DFT results

Task: estimate the PBEsol at r²SCAN's lattice result for Ge on C's site next to N on C's site in C (Fd-3m) (charge -1, Cs symmetry).
Answer: average distance between the defect N atom and 2 neighboring C atoms 1.377 Å